First-principles data

MnFeO₃ (space group No. 146)
functional: r²SCAN+U
volume: 10.1 Å^3/atom